[HISS] germanium dangling bond with two Si back-bonds and one Ge back-bond near the SiO2/Si0.5Ge0.5(001) interface, Si0.5Ge0.5 relaxed, 0.9 Å into the Si0.5Ge0.5 from interface 1, total charge 0, reaction: Ge-H + HF → Ge-F + H2 (remark: one path at one site in one model; not checked against measurements): E_rel of the initial state (ref. charge-neutral passivated site alone and free HF) = -0.13 eV, TS energy vs. isolated neutral passivated site + HF(g) = 1.94 eV, final-state energy relative to the isolated neutral passivated site and gas-phase HF = 0.86 eV, reaction energy ΔEr with non-interacting reactants and non-interacting products = -0.17 eV